First-principles data

Q: What does HSE06 give for boron at an interstitial site (B_i) in 3C-carborundum (space group F-43m)?
A: The minimum B–C interatomic distance in charge state +2 is 1.65 Å and the minimum B–C interatomic distance in charge state +1 is 1.69 Å.

Task: estimate the PBEsol on rescaled r²SCAN geometries result for a freestanding 0.75-nm-diameter nanowire oriented along the [111] direction of CoSi (cobalt monosilicide) (space group P2_13) (periodic Co16Si16 cell of 32 atoms, current parallel to the wire, at 300 K) (remark: not checked against measurements; partly reconstructed from the ideal cut; a lower magnetic state may have been missed).
Answer: ballistic conductance 1.37 G₀, ballistic conductance per unit cross-sectional area 0.240 ×10¹⁵ S/m², specific ballistic conductance (G/A) divided by its bulk value 3.07, σ/σ_bulk (same constant τ) 1.49 and ratio of majority-spin to total ballistic conductance 44 %

Q: What does r²SCAN+rVV10 give for one layer of pseudomorphic Rh on Ru(0001) (remark: the added element's arrangement is assumed)?
A: The work function is 5.1 eV.

Task: estimate the r²SCAN+rVV10 result for the reaction OH* + CF3COOH → O2CCF3* + H2O (surface group's replacement) on hydroxylated anatase TiO2(001), with 4.7 terminal OH per nm² (1.28 nm² cell).
Answer: zero-point vibrational contribution to ΔE_ads in the pre-reaction state 0.02 eV and ΔE_ZPE of the overall reaction, from separated reactants to separated products -0.06 eV

Task: estimate the PBEsol ΔSCF on r²SCAN+rVV10 geometries result for a C atom (bonded to 2 H and 2 C; C-C 1.52 Å) of intact adsorbed BuSH on 0.5 ML O(3-fold hollow)/Mo(110)-(2×1) (surface coverage 0.89 nm⁻²) (remark: not checked against measurements; at best metastable, as a reacted form is lower; the hole is probably overscreened in this small cell).
Answer: core-level C 1s binding-energy shift (relative to C bonded to 2 H and 2 C in gaseous BuSH, 1.52 and 1.53 Å from its heavy neighbours, after adding the adsorbate-free surface's work function) -0.66 eV

Q: What does r²SCAN give for an In atom (with a share of the trapped electrons; neighbours O at 2.14, 2.16, 2.23 and 2.24 Å; nearest metal In at 2.90 Å; 1.81 Å from the defect) at an O vacancy (charge 0; the missing O was bonded to 2 In and 1 Ga; nearest metals In at 1.5 Å, In at 1.8 Å, Ga at 1.9 Å, Ga at 3.5 Å and In at 3.6 Å) in amorphous indium-gallium oxide (2:1 In:Ga) (remark: such values missed their lab check, which had only other elements; a learned potential made the glass)?
A: The ¹¹⁵In quadrupolar coupling constant C_Q is 274 MHz and the asymmetry ηQ of the quadrupole coupling tensor is 0.36.

Q: What does HSE06 ΔSCF give for a Si atom (bonded to 1 N at 1.81 Å, 2 Si at 2.32 to 2.44 Å and 1 Ge at 2.55 Å; 0.5 Å into the Si0.75Ge0.25 from the interface) in a stack of nitrided SiO2 on Si0.75Ge0.25(110) strained to Si (remark: atoms' shifts narrowly missed their lab check; one small model of the interface; the frozen core made Si's shifts 12% too large in test molecules)?
A: The silicon 2p binding energy minus its average over the interior of the Si0.75Ge0.25 is 1.05 eV.

Task: estimate the HSE06 on r²SCAN+rVV10 geometries result for a free-standing HfO2 slab (parent phase: polar orthorhombic Pca21, orientation: (111), cation layers: 2) (c as the polar axis, uptake of 4 H2O per surface in a 45 Å² cell) (remark: not checked against measurements; some molecules are loosely bound and turn easily; sensitive to the arrangement of H).
Answer: vacuum level offset ΔE_vac (positive polar face minus negative polar face) -0.45 eV and shift in bulk-based ionization potential from the bare-slab value (averaged over both surfaces) -1.45 eV